Simulation summary

When one H2 molecule in non-crystalline SiO2 of normal mass density from a bond-switching simulation is calculated with transition-state theory on r2SCAN on r2SCAN+rVV10 geometries (remark: the same calculation in r2SCAN+rVV10 missed its lab check on average over such films; the glass is a bond-switching model; uncertain by an order of magnitude or more; this model of silica is too open, and so too permeable; in some cells what the saddle joins is unconfirmed), the log10 of the permeability in mol/(m s Pa) (dilute gas, 25 °C, median over 5 cells) is -18.3, the log10 of the permeability in mol/(m s Pa) (dilute gas, 200 °C, median over 5 cells) is -16.3, the log10 of the permeability in mol/(m s Pa) (dilute gas, 400 °C, median over 5 cells) is -15.3 and the log10 of the permeability in mol/(m s Pa) (dilute gas, 900 °C, median over 5 cells) is -14.1.